Simulation summary

Task: estimate the PET-MAD, on structures that it relaxed and DFT didn't result for a (110) slab of B2 RhSc (remark: on (110), next to Rh and Sc).
Answer: energy of H2's fragments side by side by a learned potential, which relaxed the structures -1.79 eV

Task: estimate the PET-MAD, on structures that it relaxed and DFT didn't result for a (100) slab of orthorhombic O3TiY (remark: on (100), next to Ti and Y).
Answer: energy of H2's fragments side by side by a learned potential, which relaxed the structures -1.78 eV

Q: What does PET-MAD, on structures that it relaxed and DFT didn't give for a (100) slab of hafnium(IV) telluride (HfTe2) (Fd-3m, #227) (remark: on (100), nearest to Hf and Te)?
A: The energy of H2's fragments side by side by a learned potential, which relaxed the structures is 0.38 eV.

Q: What does PET-MAD, on structures that it relaxed and DFT didn't give for a (112) slab of Ca2MgPd2 (Immm, #71) (remark: on (112), next to Ca, Mg and Pd)?
A: The energy of H2's fragments side by side by a learned potential, which relaxed the structures is -0.55 eV.